At the PBE against the same mixture level, PdHgPb (F-43m) (compare: mixture) shows an energy above the competing phase assemblage with the Perdew-Burke-Ernzerhof functional of 27 meV atom⁻¹.